Calculated properties

crystal  system  theory  remark  result
a 5-atom In cluster on bare monoclinic HfO2(-111)  lowest flat-lying form  r2SCAN+rVV10  the flat form isn't level  minimum In-In interatomic distance in the cluster 2.99 Å; d_min(O_surf) 2.28 Å; net Bader charge of the cluster 0.75 e; net Hirshfeld spin moment of the cluster 0.7 μ_B; energy to detach the cluster from the support with its shape held frozen (positive if bound) 3.86 eV
In_4 cluster on α-cristobalite SiO2(101) with 4.9 single silanols per nm²  most stable isomer not lying flat on the surface  r2SCAN+rVV10  -  minimum In-In interatomic distance in the cluster 2.79 Å; d_min(O_surf) 2.46 Å; net Bader charge of the cluster 0.16 e; net Hirshfeld spin moment of the cluster 0.0 μ_B; energy to detach the cluster from the support with its shape held frozen (positive if bound) 0.68 eV
5-atom In cluster on the bare MgO(100) surface  most favorable lying-down configuration  r2SCAN+rVV10  -  minimum In-In interatomic distance in the cluster 2.93 Å; d_min(O_surf) 2.43 Å; net Bader charge of the cluster -0.21 e; net Hirshfeld spin moment of the cluster 0.8 μ_B; energy to detach the cluster from the support with its shape held frozen (positive if bound) 3.09 eV
3-atom In nanocluster on ML h-BN  most stable isomer not lying flat on the surface  r2SCAN+rVV10  -  minimum In-In interatomic distance in the cluster 2.91 Å; d_min(N_surf) 3.42 Å; net Bader charge of the cluster 0.06 e; net Hirshfeld spin moment of the cluster 2.7 μ_B; energy to detach the cluster from the support with its shape held frozen (positive if bound) 0.36 eV
cluster of 6 In atoms on W(110)  most favorable lying-down configuration  r2SCAN+rVV10  -  minimum In-In interatomic distance in the cluster 2.95 Å; d_min(W_surf) 2.77 Å; net Bader charge of the cluster 0.20 e; net Hirshfeld spin moment of the cluster 0.0 μ_B; energy to detach the cluster from the support with its shape held frozen (positive if bound) 13.77 eV
In5 cluster on freestanding monolayer MoS2 with one in 16 top S atoms missing  most stable isomer not lying flat on the surface  r2SCAN+rVV10  -  minimum In-In interatomic distance in the cluster 3.02 Å; d_min(S_surf) 2.79 Å; net Bader charge of the cluster 1.48 e; net Hirshfeld spin moment of the cluster 0.5 μ_B; energy to detach the cluster from the support with its shape held frozen (positive if bound) 4.87 eV
2-atom In cluster on hydroxylated α-Al2O3(0001), with 15.3 bridging OH per nm²  most favorable lying-down configuration  r2SCAN+rVV10  -  minimum In-In interatomic distance in the cluster 3.02 Å; d_min(O_surf) 2.48 Å; net Bader charge of the cluster 0.11 e; net Hirshfeld spin moment of the cluster 1.6 μ_B; energy to detach the cluster from the support with its shape held frozen (positive if bound) 1.21 eV